r²SCAN on HSE06 geometries gives zinc at the aluminum position neighboring zinc at the aluminum position (Zn_Al–Zn_Al) in alpha-Al2O3 (charge 0, spin 1, about Ci symmetry, nucleus: Zn with 6 O at 1.91 to 2.16 Å, part of the defect, 1.98 Å from the atom with the most spin, mean of 2 alike) (remark: HSE06, which gave the structure, may spread the hole too far; the isotropic part lacks core polarization) a ⁶⁷Zn isotropic hyperfine interaction A_iso of -26.1 MHz and a b(⁶⁷Zn) (hyperfine convention A∥ = a + 2b) of 1.75 MHz. rev-vdW-DF2 predicts that the band of the symmetric Ir-O stretch of O bonded to three Ir (one mode per cell) at the reacting site after the step RuO4 → RuO3* + O* on bare Ir(111) (1.0 nm² cell) (remark: such values missed their lab check in r2SCAN+rVV10; the product may have lower forms) has a harmonic vibrational frequency of 520 cm^-1. DFT (r2SCAN) predicts that a Zn atom (bonded to 4 O; 3.01 Å from the defect) at interstitial H (charge -1; as a hydroxyl; nearest metals Zn at 2.2 Å, Zn at 2.2 Å, Zn at 2.6 Å, In at 2.7 Å and In at 2.9 Å) in a-InZnO (In:Zn = 1:2) (remark: not checked against measurements; a learned potential made the glass; it may ionize in a larger cell; metals trap two of the electrons, and in HSE06 such forms are almost never as stable as charge +1; without the cell's charged background, about 0.2 eV higher per unit of positive charge; with the core hole its sign may differ) has a Zn 1s XPS binding energy shift (initial-state approximation) referenced to the mean of all Zn sites in the defect-free film of 0.33 eV and an initial-state chemical shift of the Zn 1s XPS binding energy from the same atom's defect-free value of 0.25 eV. hybrid DFT (HSE06) predicts that sulfur at the oxygen position neighboring tin at the silicon position (S_O–Sn_Si) in alpha-quartz SiO2 (charge -1, spin 1/2, about C1 symmetry, nucleus: Si with 4 O at 1.57 to 1.63 Å, 3.37 Å from the atom with the most spin) (remark: the isotropic part lacks core polarization) has a ²⁹Si HFC A_xx (principal value of smallest magnitude) of -8.51 MHz, an intermediate-magnitude principal value of the ²⁹Si hyperfine tensor of -8.57 MHz and a largest-magnitude principal component of A(²⁹Si) of -10.0 MHz. r²SCAN+rVV10 on r²SCAN geometries gives the recoil ejection of AlH from the surface of initially clean Al(111) with 7.3 H atoms added per nm² (outward normal recoil direction for the entire AlH unit, held by 2 Al-Al and 3 Al-H bonds to the surface, Al 1.58 Å below the uppermost atom, 0.83 nm² slab at 0 K) (remark: the same calculation in r2SCAN missed its lab check on differences between elements' cohesive energies) an unrelaxed removal energy of neutral AlH (all atoms fixed) of 4.88 eV. rev-vdW-DF2 predicts that Al(iPr-amd)(C2H5)2 adsorbed on Al-terminated Ni2Al3(10-11) (iPr-amd: N,N'-diisopropylacetamidinate) (remark: some starts fell apart, so it may be short-lived) has an adsorption zero-point energy difference, adsorbed minus free state of 0 eV, a q_Bader(ads) of -1.78 e, a work function shift on adsorption at 1 adsorbate per 1.93 nm² of -0.38 eV and a highest harmonic wavenumber of the adsorbate of 3027 cm^-1. hybrid DFT (HSE06) predicts that boron at the aluminum position neighboring zirconium at the aluminum position (B_Al–Zr_Al) in AlN (charge 0, spin 1/2, about C1 symmetry, nucleus: Zr with 5 N at 2.08 to 2.77 Å, part of the defect and with the most spin) has a Voronoi spin population of the atom of 0.569 electrons, a PAW-sphere s spin population of the atom of 0.038 electrons, an atomic p spin population ρ_p (PAW sphere) of -0.002 electrons, a d contribution to the site's PAW-sphere spin magnetisation of 0.389 electrons and a N_f↑ − N_f↓ in the atom's PAW sphere of 0.001 electrons. LAK on r²SCAN geometries gives a Zn atom (with a share of the trapped electrons; neighbours O at 1.95, 2.01 and 2.07 Å; nearest metal Ga at 2.41 Å; 1.89 Å from the defect) at an O vacancy holding one H (charge -1; as H on metal; the missing O was bonded to 1 In, 1 Ga and 1 Zn; nearest metals Ga at 1.8 Å, Zn at 1.9 Å, Zn at 2.5 Å, In at 2.7 Å and Ga at 3.6 Å) in amorphous InGaZnO_x (In/Ga/Zn molar ratio 2/1/2) (remark: such values missed their lab check; a learned potential made the glass; it may ionize in a larger cell; metals trap two of the electrons, and in HSE06 such forms are almost never as stable as charge +1) a QCC C_Q for Zn-67 of -20.0 MHz and a quadrupole asymmetry parameter η of 0.51. r²SCAN+rVV10 predicts that polar orthorhombic Hf0.5Zr0.5O2 (space group 29) with cation-site La at 12.5% and compensating O vacancies on 3.12% of the O sublattice (ε_xx = ε_yy = -2% referred to the polar phase's (001) plane, this phase's own lowest-energy orientation, one SQS realization, Hf14Zr14La4O62) has an effective coordination number of oxygen of 3.2 and a mean bond distance of O to its bonded neighbours of 2.138 angstrom. PBE0-D3(BJ)/SMD//B3LYP-D4 gives Si–N bond cleavage by H3PO4 together with H3O⁺ in the silicon nitride cluster model SiF3-NHSiH3 in aqueous solution (explicit solvation by 3 extra waters, 1 molar etchant in preassociated form, associative channel) (remark: this method missed its lab check) a Gibbs energy ΔG of the fourth TS (silicon–nitrogen bond cleavage and hydrogen transfer) relative to the separate reactants at 25 °C of 29.9 kJ mol⁻¹ and a G(product complex) − G(separated reactants) at 25 °C of -33.8 kJ mol⁻¹. ωB97X-D3(BJ) gives the gas-phase proton-transfer reaction CoCl2 + CH3OH → Co(CH3O)Cl + HCl a molar reaction entropy Δ_rS at T = 298 K and p = 1 bar of 13.9 J/(mol K) and a ΔZPE of reaction of -11.9 kJ mol⁻¹. harmonic transition-state theory on rev-vdW-DF2 predicts that HCOOH* → HCOO* + H* on Rh(111) precovered with 9.9 F/nm² (supercell area of 1.01 nm²) (remark: this method missed its lab check on clean surfaces' barriers; the barrier may be too high, as the path starts above the reactants' lowest state; any barrier to entering the layer is left out) has a log10 of the reactive uptake coefficient at 300 °C, excluding site blocking by the layer of -4.5.